Calculated properties

HSE12+SOC gives a Hg₂CuBS₄(100) slab (space group I4̄, tetragonal) (5.4 Å film) a calculated band gap of 3.3 eV.
DFT-HSE06 gives a GaHg₂CsSe₄(010) slab (space group I222, orthorhombic) (12.4 Å film) a calculated band gap of 2.6 eV.
DFT-HSE06 predicts that an Ir₃Mg₂Sb(101̄0) slab (space group P3̄m1, trigonal) (15.3 Å film) has a calculated band gap of 0.0 eV.
DFT-PBEsol predicts that ZnInLaTeSe₂ (space group Pm, monoclinic) has a calculated band gap of 0.6 eV.
r2SCAN+D4 predicts that an Al₄GaP₄As(010) slab (space group Cm, monoclinic) (7.8 Å film) has a calculated band gap of 1.6 eV.
DFT-PBEsol gives a Zr₆GeBi₂(101̄0) slab (space group P6̄2m, hexagonal) (19.8 Å film) a calculated band gap of 0.0 eV.
DFT-HSE06 predicts that Li₂NaSb (space group Fm3̄m, cubic) has a calculated band gap of 1.2 eV.
r2SCAN+rVV10 predicts that the (110) surface of V4MnAl (space group P4/mmm) (6.3 Å film) (remark: doubtful) has a calculated band gap of 0.0 eV.
DFT-HSE06 gives the (110) surface of Nb2V2C3 (space group C2/m) (8.7 Å film) a calculated band gap of 0.0 eV.
DFT-PBEsol predicts that Al₄In₃P₂As₅ (space group Cm, monoclinic) has a calculated band gap of 1.1 eV.
DFT-r2SCAN gives Sn₆InCu₃Au₂ (space group P3̄m1, trigonal) a calculated band gap of 0.0 eV.
DFT-r2SCAN predicts that Cd₂AlIr₂₁ (space group Immm, orthorhombic) has a calculated band gap of 0.0 eV.